Calculated properties

Q: What does MS-PBEl give for tetragonal HfScP2 [I41/amd, No. 141]?
A: The density of states within about 0.4 eV of the Fermi level is 0.306 states/eV per atom.

Q: What does r2SCAN-L give for tetragonal Co3ZrSc2 [P4/mmm, No. 123]?
A: The density of states within about 0.4 eV of the Fermi level is 0.452 states/eV per atom, the spin polarisation near the Fermi level is 40.06 % and the largest spin moment on one atom is 0.986 μB.

Task: estimate the LDA result for P substituting for S (next to 3 W) in W3VS6Se2 [Imm2] (1 in 12).
Answer: density of states within about 0.4 eV of the Fermi level 0.438 states/eV per atom

Task: estimate the r2SCAN result for a fluorine substitutional on boron in hexagonal Pt2B [P63/mmc, No. 194] (1/8 substitution).
Answer: density of states within about 0.4 eV of the Fermi level 0.426 states/eV per atom

Task: estimate the LDA result for hexagonal Zn3Au3Ca [P63/m, No. 176] (remark: doubtful).
Answer: density of states within about 0.4 eV of the Fermi level 0.253 states/eV per atom

Q: What does PBEsol give for a beryllium substitutional on gold (next to 10 Au and 2 Sn) in rhombohedral SnAu5 [R32, No. 155] (1/20 substitution)?
A: The density of states within about 0.4 eV of the Fermi level is 0.281 states/eV per atom.

Task: estimate the r2SCAN+D3(BJ)-ATM result for trigonal Zn2AgAu2Ca [P-3m1, No. 164].
Answer: density of states within about 0.4 eV of the Fermi level 0.347 states/eV per atom

Q: What does TM give for a neutral aluminum vacancy defect in rhombohedral Al3AuZr2 [R-3m, No. 166] (48-site supercell)?
A: The density of states within about 0.4 eV of the Fermi level is 0.766 states/eV per atom.